Within transition-state theory with Eckart tunneling on CCSD(T)//ωB97X-D3(BJ), the oxidative addition reaction RhCl(CO) + HF → RhHClF(CO) in the gas phase (remark: the same calculation in ωB97M-V missed its lab check on rates; needs a change of spin, so may be far slower; another path, which needs no crossing of spins, may set the rate; may be far slower at low pressure; its basis overbinds saddles with such heavy atoms, so the barrier is probably too low) is found to have a log10(k_∞/cm³ molecule⁻¹ s⁻¹) at 100 °C on the singlet surface of -18.1, a log10(k_∞/cm³ molecule⁻¹ s⁻¹) at 200 °C on the singlet surface of -16.9, a log10(k_∞/cm³ molecule⁻¹ s⁻¹) at 300 °C on the singlet surface of -16.1 and a log10(k_∞/cm³ molecule⁻¹ s⁻¹) at 400 °C on the singlet surface of -15.5.

the gas-phase ligand exchange Rh(acac)(cod) + AlI3 → Rh(cod)I + Al(acac)I2 (acac: acetylacetonate, cod: 1,5-cyclooctadiene) was studied in transition-state theory with Eckart tunneling on PBE0-D3(BJ)//ωB97X-D3(BJ) (remark: not checked against measurements; a far lower saddle may exist; overstated, as the saddle lies below the reactants; another path may be far faster), where its log10(k_∞/cm³ molecule⁻¹ s⁻¹) at 100 °C equals -10.9, its log10(k_∞/cm³ molecule⁻¹ s⁻¹) at 200 °C equals -12.0, its log10(k_∞/cm³ molecule⁻¹ s⁻¹) at 300 °C equals -12.8 and its log10(k_∞/cm³ molecule⁻¹ s⁻¹) at 400 °C equals -13.3.

Within transition-state theory with Eckart tunneling on ωB97M-V//ωB97X-D3(BJ), the gas-phase protolysis Pt(CH3O)(CH3)(cod) + CH3OH → Pt(CH3O)2(cod) + CH4 (cod: 1,5-cyclooctadiene) (remark: this method missed its lab check on rates) is found to have a log10(k_∞/cm³ molecule⁻¹ s⁻¹) at 100 °C of -37.5, a log10(k_∞/cm³ molecule⁻¹ s⁻¹) at 200 °C of -32.9, a log10(k_∞/cm³ molecule⁻¹ s⁻¹) at 300 °C of -29.8 and a log10(k_∞/cm³ molecule⁻¹ s⁻¹) at 400 °C of -27.6.

Within transition-state theory with Eckart tunneling on PW6B95-D3(BJ)//ωB97X-D3(BJ), the gas-phase silylation VOCl3 + Si2Cl6 → VO(SiCl3)Cl2 + SiCl4 (remark: not checked against measurements) is found to have a log10(k_∞/cm³ molecule⁻¹ s⁻¹) at 100 °C of -43.7, a log10(k_∞/cm³ molecule⁻¹ s⁻¹) at 200 °C of -37.8, a log10(k_∞/cm³ molecule⁻¹ s⁻¹) at 300 °C of -33.9 and a log10(k_∞/cm³ molecule⁻¹ s⁻¹) at 400 °C of -31.1.